CoPdNi4 (Cmmm), +0.75% biaxial strain in the (001) plane by PBEsol => lowest optical phonon at the zone centre (negative if imaginary) 150.6 cm⁻¹
tetragonal ZnCa2NSb (P4/mmm) by HSE06 => lowest optical phonon at the zone centre (negative if imaginary) 41.91 cm⁻¹
Hf3NbCN3 (Amm2) by r2SCAN => density of states within about 0.2 eV of the Fermi level 0.304 states/eV per atom
Hg3Be3Se4Te2 (P3m1) by PBEsol => elastic constant C44 21.79 GPa, Poisson's ratio (Hill average) 0.327, longitudinal speed of sound in a polycrystal 3.474 km/s, transverse speed of sound in a polycrystal 1.760 km/s, elastic Debye temperature 203.0 K
cubic AlIrHfMg (F-43m) by PBEsol => hole mass (harmonic mean over directions) 0.623 m_e
hexagonal CuYSi (P-6m2) by AM05 => energy of formation -0.69 eV/atom
V2Pt3Zn (P4/mmm) by MS0 => energy of formation -0.70 eV/atom
monoclinic Zn2Mg2Sr2Si3Ge (C2) by r2SCAN => lowest optical phonon at the zone centre (negative if imaginary) 87.18 cm⁻¹